With r²SCAN, we obtain for monoclinic Cu2Sc2SeSTe2 (space group C2) (same cell size and shape as Cu2Ga2SeSTe2) a mean nearest-neighbor separation of 2.356 Å and a mean bond length between the Sc site and its 4 nearest neighbours of 2.595 Å.
With r²SCAN, we obtain for BaPt2As (space group I-42d) (-3% uniaxial strain along [110], other dimensions held) a mean nearest-neighbor separation of 2.652 Å, a smallest first-neighbour distance of barium of 3.407 Å and a maximum distance from Ba to its first-shell neighbors of 3.698 Å.
Calculations on tetragonal HfTiZnIn (space group P4mm) (biaxially strained by +2.4% in the (001) plane, cell otherwise fixed) with r²SCAN yield a mean nearest-neighbor separation of 2.889 Å, a smallest first-neighbour distance of titanium of 2.798 Å and a maximum distance from Ti to its first-shell neighbors of 3.060 Å.
With r²SCAN, we obtain for CrPt2Ni2 (space group C2/m) (on the lattice of WPt2Ni2) a mean nearest-neighbor separation of 2.601 Å and a mean bond length between the Cr site and its 12 nearest neighbours of 2.666 Å.